Computed values

Sc3CoC4 in contact with InGaP2(110) / r2SCAN with HSE06 band edges (remark: this method failed its lab check) / n-type Schottky barrier: 0.74 eV / p-type Schottky barrier: 1.00 eV
amorphous Si0.9Zr0.1O2 on monolayer WS2 / r2SCAN with hybrid band edges (remark: a learned potential made the glass; this method failed its lab check) / conduction band offset (Si0.9Zr0.1O2 relative to WS2): 2.799 eV / valence band offset (barrier for holes): 4.501 eV
TiIr3 in contact with SiGe(110) / r2SCAN with HSE06 band edges (remark: this method failed its lab check) / n-type Schottky barrier: 0.74 eV / p-type Schottky barrier: 0.29 eV
GdSi2 in contact with Si(100), with interfacial Ti / r2SCAN with HSE06 band edges (remark: this method failed its lab check; 4f levels left out) / n-type Schottky barrier: 0.42 eV / p-type Schottky barrier: 0.70 eV
TaC in contact with AlGaAs2(001) / r2SCAN with HSE06 band edges (remark: this method failed a lab check: a barrier's change between two contacts on one III–V crystal; this method failed a lab check: a barrier's change between two nitrides or other such compounds on Si or Ge) / n-type Schottky barrier: 0.47 eV / p-type Schottky barrier: 1.26 eV
Ta3Sn in contact with O-terminated diamond(110) / r2SCAN with HSE06 band edges (remark: this method failed its lab check) / n-type Schottky barrier: 3.57 eV / p-type Schottky barrier: 1.72 eV
BaTiF6(11-20) covered by YGa2(0001) / r2SCAN+rVV10 with HSE06 band edges (remark: this method failed a lab check: a barrier's change between two metals on one substrate) / n-type Schottky barrier: 0.44 eV / p-type Schottky barrier: 6.20 eV
MoNi3 on diamond(001) / r2SCAN with HSE06 band edges (remark: this method failed its lab check) / n-type Schottky barrier: 4.30 eV / p-type Schottky barrier: 1.00 eV
SrN6(011) covered by Au(110) / r2SCAN+rVV10 with HSE06 band edges (remark: this method failed a lab check: a barrier's change between two metals on one substrate) / n-type Schottky barrier: 1.99 eV / p-type Schottky barrier: 2.93 eV
Pnma TiSi(110) on P21/c La2SiO5(10-1) / r2SCAN+rVV10 with HSE06 band edges (remark: this method failed a lab check: a barrier's change between two metals on one substrate) / n-type Schottky barrier: 2.21 eV / p-type Schottky barrier: 4.03 eV
NbIr in contact with AlGaAs2(001) / r2SCAN with HSE06 band edges (remark: this method failed its lab check) / n-type Schottky barrier: 0.79 eV / p-type Schottky barrier: 0.95 eV
ZrSiSe/1L PtSe2 contact / r2SCAN+rVV10 with HSE06 band edges (remark: this method failed a lab check: a barrier's change between two contacts, against spectra) / n-type Schottky barrier: 0.921 eV / p-type Schottky barrier: 0.821 eV
Ga_Si at the NiSi(212)/Si(001) interface, 1.69×10¹⁴ per cm² / HSE06 (remark: this method puts another site lower; an idealized interface; the same calculation in r2SCAN failed its lab check) / Φ_Bn: 0.76 eV / Φ_Bp: 0.39 eV
TaC on Si(001) / r2SCAN with HSE06 band edges (remark: this method failed its lab check) / n-type Schottky barrier: 0.39 eV / p-type Schottky barrier: 0.73 eV
Y dopant on the interfacial Mo site of the MoSi2(110)/Si(001) contact, 1.12×10¹⁴ per cm² / HSE06 (remark: another sort of site lies lower; an idealized interface; the same calculation in r2SCAN failed its lab check) / Φ_Bn: 0.61 eV / Φ_Bp: 0.54 eV
Nb3Ga in contact with GaAs(110) / r2SCAN with HSE06 band edges (remark: this method failed its lab check) / n-type Schottky barrier: 0.37 eV / p-type Schottky barrier: 0.85 eV
Si2N2O(010) covered by In(101) / r2SCAN+rVV10 with HSE06 band edges (remark: this method failed a lab check: a barrier's change between two metals on one substrate) / n-type Schottky barrier: 4.17 eV / p-type Schottky barrier: 2.48 eV
RhPb on SiGe(110) / r2SCAN with HSE06 band edges (remark: this method failed its lab check) / n-type Schottky barrier: 0.68 eV / p-type Schottky barrier: 0.36 eV
amorphous Al0.6Be0.4O1.11N0.12 gate dielectric on 4H-SiC / r2SCAN with hybrid band edges (remark: a learned potential made the glass; this method failed a lab check: barrier for electrons) / conduction band offset (Al0.6Be0.4O1.11N0.12 relative to 4H-SiC): 1.355 eV
Ce(111) bonded to Ta2O5(100) / r2SCAN+rVV10 with HSE06 band edges / n-type Schottky barrier: 0.24 eV
PdSi in contact with Si(100), with interfacial Er / r2SCAN with HSE06 band edges (remark: this method failed its lab check; 4f levels left out) / n-type Schottky barrier: 0.40 eV / p-type Schottky barrier: 0.72 eV
GaPO4(0001) covered by Ni3Si(111) / r2SCAN+rVV10 with HSE06 band edges (remark: this method failed a lab check: a barrier's change between two metals on one substrate) / n-type Schottky barrier: 2.55 eV / p-type Schottky barrier: 4.17 eV
Cmcm YSi(111) on I4/mcm BaTe2(100) / r2SCAN+rVV10 with HSE06 band edges (remark: this method failed a lab check: a barrier's change between two metals on one substrate) / n-type Schottky barrier: 0.61 eV / p-type Schottky barrier: 0.47 eV
LaInO3(110) covered by AlTi4N3(0001) / r2SCAN+rVV10 with HSE06 band edges (remark: this method failed a lab check: a barrier's change between two metals on one substrate) / n-type Schottky barrier: 1.28 eV / p-type Schottky barrier: 3.07 eV